Computed values

| formula | space group | case | theory | remark | result | lab value |
|---|---|---|---|---|---|---|
| amorphous InGaZnO4 (cooled at 3 K/ps) | - | In atom (with a share of the trapped electrons; neighbours O at 2.06, 2.12, 2.46 and 2.51 Å; nearest metal In at 2.96 Å; 1.78 Å from the defect) at an O vacancy (charge 0; the missing O was bonded to 2 In and 1 Zn; nearest metals In at 1.8 Å, In at 1.9 Å, Zn at 2.0 Å, Ga at 3.0 Å and Zn at 3.4 Å) | r2SCAN | such values missed their lab check, which had only other elements; a learned potential made the glass; the sign means little, as η is near 1 | indium-115 quadrupolar coupling C_Q 333 MHz; quadrupolar asymmetry parameter η_Q 0.94 | - |
| the gas-phase dissociative electron attachment e⁻ + BCl2 → BCl + Cl⁻ | - | - | PBE0-D3(BJ)//ωB97X-D3(BJ) | not checked against measurements | thermochemical onset at 0 K 0.25 eV | - |
| an O vacancy with 2 Al in place of 2 Hf beside it near the interface of amorphous HfO2 on amorphous In2O3 | - | 1.0 Å into the amorphous HfO2 from interface 1 | TASK | one site in one model; the same calculation in HSE06 missed its lab check | thermodynamic charge-state transition energy (+2/0) measured from the valence band top of amorphous In2O3 0.37 eV | - |
| hydrogenated amorphous silicon nitride (SiN:H) with 20% H (modelled as Si44N62H26) | - | reaction Si-H + H2O → Si-OH + H2 of one molecule with one Si-H bond, at one 1.49 Å bond picked for a low transition state, with the attacked Si bonded to 1 H and 3 N, and the leaving H to 1 Si | r2SCAN on r2SCAN+rVV10 geometries | barely checked against measurements; the glass is a bond-switching model; probably about 0.2 eV too low, to judge by coupled cluster on molecules | E_TS (vs. free gas + empty glass) 0.83 eV; E_a (from the molecule's lowest state next to the bond) 0.48 eV | - |
| C | Fd-3m | As on C's site next to a vacancy of C, charge +1, spin 1, about D3d symmetry | DD-PBE0 on HSE06 geometries | such values missed their lab check; not corrected for spin contamination | axial ZFS D_SS from the spin-spin interaction alone 841 MHz; magnitude of the zero-field splitting parameter E (spin-spin contribution only) 0.00 MHz | - |
| methylated amorphous SiO2 with 2.8 × 10¹⁴ Si-CH3/cm² and 1.4 × 10¹⁴ OH/cm² (SiOCH model) | - | reaction O-H* + Ru(EtCp)2 → O-Ru(EtCp)* + EtCpH (Ru(EtCp)2 = bis(ethylcyclopentadienyl)ruthenium) at a full inhibitor layer of (dimethylamino)dimethyl(3,3,3-trifluoropropyl)silane (bound by SiMe2(C2H4CF3)(NMe2) + H* → SiC5H10F3* + C2H7N; 0.7 per nm²), surface cell area 1.45 nm², p = 10 Pa | transition-state theory on ωB97M-V//r2SCAN+rVV10 | not checked against measurements; an unconfirmed saddle; includes a rearrangement of the surface; one patch of a glass that a learned potential made; the slab may have a lower form; with estimated vibrations | Arrhenius activation energy of the reaction from the adsorbed state at 250 °C 2.77 eV; log10 of the rate constant from the adsorbed state in s⁻¹ at 250 °C -13.5; log10(k_−1/s⁻¹) for the reverse step at 250 °C 5.9; base-10 logarithm of the reactive sticking coefficient, 250 °C -25.0 | - |
| the gas-phase dissociative ionization e⁻ + Co(OMe)2 → Co(OMe) + OCH3⁺ (rearranged) + 2 e⁻ | - | - | B2GP-PLYP-D3(BJ)//ωB97X-D3(BJ) | not checked against measurements; a ground state's spin is unsure | thermochemical onset at 0 K 11.24 eV | - |
| β-Ga2O3 | C2/m, No. 12 | zinc atom occupying a gallium lattice site (Zn_{Ga}), lowest-energy configuration for each charge state | HSEsol | its two charges lie on unlike sites or axes; not checked against measurements | (0/−) level relative to the valence band maximum 0.94 eV; pressure derivative of the (0/-1) level position above the valence-band maximum 3 meV/GPa; pressure coefficient of the energy separation from the (0/-1) level up to the CBM 41 meV/GPa | Ga2O3 (β, C2/m): defect level above the valence band 0.79 eV (film, for Zn, deep acceptor, Zn on Ga site, Mg-Zn co-doped, optical absorption) |
| sublimation reaction 1/2 Ta2Br10(s) = TaBr5(g) | - | molecular solid, space group: C2/m, formula units per primitive cell: 3 | rev-vdW-DF2 | this method missed its lab check on differences between like compounds; this functional's sublimation energies depend on the pseudopotentials | static energy of sublimation ΔE_sub, phonons and molecular vibrations excluded 105.4 kJ mol⁻¹; enthalpy of sublimation at 298 K 100.5 kJ mol⁻¹ | - |
| monoclinic P21/c ZrO2 with 6.25% cation-site Y doping and 1.56% of O sites vacant for charge compensation | - | Zr30Y2O63 SQS supercell, one configuration, matched to the polar phase's (001) plane at 0% biaxial strain, own lowest-energy orientation | HSE06 on r2SCAN+rVV10 geometries | not checked against measurements | computed band-gap energy (counting any defect levels) 5.18 eV | - |
| Ru(C6H6)(tmm) adsorbed on Ru(0001) precovered with 12.6 O per nm² | - | 1.59 nm² cell, tmm: trimethylenemethane | optB88-vdW//rev-vdW-DF2 | the same calculation in rev-vdW-DF2 missed its lab check on clean surfaces; includes a transfer of charge that depends on the cell, and is probably overstated | surface binding energy of the adsorbate, E_b (negative if bound) -1.25 eV | - |
| amorphous Ga-Zn mixed oxide with a molar Ga-to-Zn ratio of 1:1 | - | Zn atom (bonded to 4 O; 2.92 Å from the defect) at an O vacancy holding two H (charge 0; as two H on metals; the missing O was bonded to 2 Ga and 1 Zn; nearest metals Ga at 1.8 Å, Zn at 1.9 Å, Ga at 2.2 Å, Zn at 3.2 Å and Ga at 3.2 Å) | HSE06 on r2SCAN geometries | such values missed their lab check; a learned potential made the glass | ⁶⁷Zn quadrupole coupling constant (C_Q) -29.2 MHz | - |
| gaseous Pb(NEtMe)2 | - | - | PBE0-D3(BJ) | - | Pb-N bond distance, center to ligand 2.139 Å; q_IAO of the central Pb 0.66 e; QTAIM charge on the central Pb 1.00 e | - |
| dual cation-doped m-ZrO2 (P21/c) with Y on 6.25% and Sc on 6.25% of cation sites and charge-compensating vacancies on 3.12% of O sites | - | zero pressure, one Zr28Y2Sc2O62 SQS | HSE06 | not checked against measurements | smallest of the three pseudocubic lattice parameters 5.180 Å; intermediate-length cell edge in the pseudocubic setting 5.199 Å; longest pseudocubic lattice parameter 5.324 Å | - |
| a Si dangling bond (backed by three C) near the interface of SiO2 on the polar faces of 4H-SiC | - | 0.8 Å into the 4H-SiC from interface 1, the Si face, (0001), of 4H-SiC against SiO2, total charge 0, reaction: Si• + NH3 → Si-NH2 + H | LC-ωPBE | one path at one site in one model; an end point may not be fully relaxed; more than one step, with one saddle converged; the path dips below its start; not checked against measurements | activation barrier in the forward direction 2.27 eV | - |
| gaseous HfCl3(NC4H8) | - | name: trichloro(pyrrolidino)hafnium | B2GP-PLYP-D3(BJ)//ωB97X-D3(BJ) | not checked against measurements | IP_vert 9.03 eV; adiabatic ionisation potential (AIP) 8.28 eV; adiabatic electron affinity E_ea 0.48 eV; VDE of the anion 1.54 eV | - |
| SiC | P63mc | N on C's site at the threading edge (a-type) dislocation, 4H polytype, Burgers vector 1/3⟨11-20⟩, line along [0001], glide plane (1-100), lowest core structure found, one defect per 10.1 Å of line | dielectric-dependent r2SCAN hybrid on r2SCAN geometries | the same calculation in r2SCAN missed its lab check in Si; may not be converged with the cell's size; a better reconstructed core would probably bind less | E_b to the dislocation (E_b > 0 attractive), E_F at midgap, q_core = -1, q_bulk = +1 2.23 eV | - |
| AlH(CH3)(a) → Al(CH3)(a) + H(a) on the Al-terminated (001) face of θ-CuAl2 | - | - | harmonic transition-state theory on r2SCAN+rVV10//rev-vdW-DF2 | the same calculation in rev-vdW-DF2 missed its lab check on barriers; the surface itself rearranges | log₁₀ of the forward rate constant k_f (s⁻¹) at 200 °C 7.5; log₁₀ of the forward rate constant k_f (s⁻¹) at 300 °C 8.6; log₁₀ of the forward rate constant k_f (s⁻¹) at 400 °C 9.3; 300 °C reverse rate constant per site at unit coverages, log10(k/s⁻¹) 10.4 | - |
| free-standing monolayer 1H-MoS2 with a 21.8°, Mo-Mo-bonded 5-7 tilt boundary and one adsorbed In atom | - | - | HSE06+rVV10 on r2SCAN+rVV10 geometries | the same calculation in r2SCAN+rVV10 missed its lab check | E_sheet + E_free atom − E_sheet+atom at the most stable site 3.09 eV; transition-state energy for penetration relative to the free atom -0.41 eV; energy of the lowest-energy site referenced to the adatom on the pristine sheet -1.60 eV; transition-state energy of through-layer migration, adatom on the pristine layer as reference 1.07 eV | - |
| O2 on Si-terminated NiSi2(111) | - | - | detailed balance with unit sticking on r2SCAN+rVV10//rev-vdW-DF2 | the same calculation in rev-vdW-DF2 missed its lab check on binding energies; some starts fell apart, so it may be short-lived | log10 of the rate constant for desorption in s⁻¹ at 200 °C -3.6; log10 of the rate constant for desorption in s⁻¹ at 300 °C -0.3; log10 of the rate constant for desorption in s⁻¹ at 400 °C 2.0 | - |
| amorphous Al2O3 with 7.2 OH per nm² | - | intact adsorbed SiMe3(OH), coverage 0.90 per nm² | r2SCAN on r2SCAN+rVV10 geometries | one small patch, and a learned potential made the glass; the surface is metastable, as it has a lower form | vacuum level (VL) shift due to the adsorbate, referenced to the adsorbate-free surface -0.82 eV | - |
| a free-standing (-111) film of 5 cation layers cut from monoclinic (P21/c) Hf0.5Zr0.5O2 | - | Hf and Zr in alternate planes, with 2 × (O replaced by NH) on each face per 44 Å² cell | r2SCAN+rVV10 | not checked against measurements | average surface M–N_4c bond length 2.13 Å; mean Bader charge of 4-coordinate nitrogen at the surface -1.69 e; mean cation–NH2 bond distance for 2-fold coordinated NH2 at the surface 2.29 Å; average Bader charge per surface NH2 group with 2 cation neighbors -0.62 e; average surface M–O_3c bond length 2.15 Å; mean Bader charge of 3-coordinate oxygen at the surface -1.34 e | - |
| porous organosilica glass (SiCOH) with Me/Si = 2/3 (simulation cell: Si27C18O45H54) | - | reaction Si-CH3 + NH3 → Si-NH2 + CH4 of one molecule with one Si-CH3 bond, single typical site: bond length 1.84 Å, Si under attack with 3 O and 1 C neighbors, departing C with 3 H and 1 Si neighbors and angles to the bond of 109°, 111° and 112° | r2SCAN on r2SCAN+rVV10 geometries | the same calculation in r2SCAN+rVV10 missed its lab check on reaction energies; the glass is a bond-switching model | energy of reaction (referenced to the free gas and pristine glass, with the byproduct desorbed to the gas phase, negative when favorable) -0.69 eV | - |
| clean Mo(110) | - | C atom (bonded to 3 C and Ru; C-C 1.43 to 1.50 Å, C-Ru 2.16 Å) of intact adsorbed (2,4-dimethylpentadienyl)(ethylcyclopentadienyl)ruthenium, surface coverage 0.89 nm⁻² | r2SCAN ΔSCF on r2SCAN+rVV10 geometries | its lab check passed, but had no case like this; partly dissociated, with a bond stretched by over 18% | C 1s XPS peak position on a Fermi-referenced binding-energy scale calibrated with one measured line 284.51 eV | - |